Computed values

PBEsol run on cubic Eu2RuH6 (europium ruthenium hydride) (Fm-3m, cubic), (110) surface, 5.2 Å thick film finished: work function φ = 2.48 eV
PET-OMat-S (machine-learned potential) run on tetragonal AuGeP2 (I-42d, tetragonal) finished: stiffness matrix element C44 = 35.69 GPa, Hill-averaged Poisson ratio = 0.357
rVV10 run on monoclinic Pt3SSe3Te2 (Cm, monoclinic), substitutional bromine impurity at the tellurium site (Br_{Te}) (site 2 of 2), 1/12 substitution finished: average DOS within approximately ±0.4 eV of the Fermi level = 0.346 states/eV per atom
LDA run on TiSnTaSe6 (P3m1), Pb substituting for Sn, 1 in 4 (remark: doubtful: it includes the strain energy of another functional's geometry) finished: substitution energy = 1.22 eV
HSE06 run on orthorhombic TiNbNi intermetallic (Ima2, orthorhombic), (010) surface, 9.1 Å thick film finished: work function φ = 3.47 eV
PBEsol run on LiCa4B3N6 (Im-3m), Sb substituting for Ca, 25% Sb (remark: doubtful: a label or description may not fit the structure that was computed) finished: average of the 6 shortest interatomic distances from the doping site = 2.550 angstrom
PBEsol run on monoclinic Rb2CdZn2O4 (rubidium cadmium zinc oxide) (C2/m, monoclinic), (110) surface, 6.5 Å thick film (remark: doubtful: the cells may differ in a second way, such as a distortion that only some of them made, so their differences needn't come from the stated change) finished: computed smallest direct gap = 1.796 eV
HSE06 run on Sb2SSeTe, substitutional tin impurity at the antimony site (Sn_{Sb}) (site 4 of 6) in a sheet, 1/18 substitution (remark: doubtful: the cells may differ in a second way, such as a distortion that only some of them made, so their differences needn't come from the stated change) finished: computed max. energy gap near EF = 0.503 eV
r²SCAN run on hexagonal Ni5Cu intermetallic (P-6m2, hexagonal), (11-20) surface, 6.1 Å thick film finished: surface energy per unit area = 2.33 J/m2
r²SCAN run on Mg2Sc6O (Fm-3m), (111) surface, 5.2 Å film finished: surface energy per unit area = 1.31 J/m2
r2SCAN+rVV10 run on LaCrCl6 (Fm-3m) finished: volume per atom = 33.1 Å3/atom
HISS run on tetragonal Ru2CoAl3 intermetallic (P4/nmm, tetragonal), (100) surface, 8.3 Å thick film finished: average DOS within approximately ±0.2 eV of the Fermi level = 0.334 states/eV per atom
HSE06 run on ZrNi2Si (zirconium nickel silicide), (10-10)-oriented film, ≈10-Å-thick layer with the outermost Ni substituted by Pd, indices in the ordered crystal's lattice basis finished: computed energy gap = 0.00 eV
N12 run on tetragonal Ba2MgS2I2 (I4/mmm, tetragonal) finished: static k value = 12.2
optPBE-vdW run on Ta2WTiC4 (Cmmm), neutral Ta-on-W antisite, 32-atom cell, from the pure elements (remark: doubtful: it includes the strain energy of another functional's geometry) finished: defect formation energy = -1.48 eV
MS-B86bl run on Cu3Al (Pmmn), Bi substituting for Al, 1 in 8 finished: average DOS within approximately ±0.4 eV of the Fermi level = 0.300 states/eV per atom
PBEsol run on L10 CoNi(110) slab, 5.1 Å thick film finished: mean nearest-neighbour distance = 2.397 angstrom, slab thickness d between the centres of the outermost atoms = 3.375 angstrom, smallest interatomic separation = 2.390 angstrom
rev-vdW-DF2 run on monoclinic Cd4S3Se (Pm, monoclinic), neutral sulfur-site vacancy (V_{S}) (site 3 of 3), 32 atoms per supercell finished: computed max. energy gap near EF = 1.399 eV, computed occupied-unoccupied gap = 1.399 eV
r²SCAN run on tetragonal Ru2PtGa3 intermetallic (P4/mmm, tetragonal), neutral platinum-site vacancy (V_{Pt}), 24 atoms per supercell finished: average DOS within approximately ±0.4 eV of the Fermi level = 0.474 states/eV per atom
HSE06 run on tetragonal K2SCl4Br2(101) slab (I4/m, tetragonal), 11.3 Å thick film finished: ionization energy = 6.70 eV
PBEsol run on hexagonal KCrO2 (potassium chromium oxide) (P63/mmc, hexagonal), (11-20) surface, 7.6 Å thick film (remark: not the ground state) finished: electron affinity = 1.33 eV
HSE12s run on monoclinic Pd3Au2Al intermetallic (C2/m, monoclinic) finished: average DOS within approximately ±0.4 eV of the Fermi level = 0.219 states/eV per atom
MACE-MPA-0 (machine-learned potential) run on monoclinic CoNiCu4 intermetallic (Cm, monoclinic), (010) surface, 7.4 Å thick film finished: surface energy per unit area = 1.70 J/m2
r²SCAN run on hexagonal Cd2ZnS3 (cadmium zinc sulfide) (P63mc, hexagonal), (10-10) surface, 6.9 Å thick film finished: ionization energy = 6.09 eV
vdW-DF-cx run on rhombohedral Sr4Te3 (strontium telluride) (R-3m, rhombohedral), (10-11) surface, 11.9 Å thick film (remark: doubtful: it includes the strain energy of another functional's geometry) finished: surface energy per unit area = 0.88 J/m2
PBEsol run on monoclinic CoCu4Al5 intermetallic (C2/m, monoclinic) finished: volume per atom = 13.3 Å3/atom
GAM run on orthorhombic Ag2SnS2Te(100) slab (Cmc21, orthorhombic), 6.1 Å thick film finished: electron affinity = 3.98 eV
r2SCAN+SOC run on Sr2InAs2 (Cc), neutral In vacancy, 30-atom cell, from the pure elements (remark: doubtful: it includes the strain energy of another functional's geometry) finished: defect formation energy = -0.36 eV
LDA run on GaAl3BAs5 (Imm2), (010) surface, 7.7 Å film finished: electron affinity = 4.59 eV
PBEsol+D3 run on BaSrSnO4 (Cmcm) finished: electron effective mass = 0.36 mₑ
PBEsol run on orthorhombic Si5C7 (Pmm2, orthorhombic) finished: average DOS within approximately ±0.4 eV of the Fermi level = 0.110 states/eV per atom
r2SCAN+D3(BJ)-ATM run on rutile VO2(110) slab, 12.8 Å thick film finished: computed energy gap = 0.00 eV [measured: bulk VO2 (monoclinic): band gap 0.7 eV (semiconducting phase below 68 C)]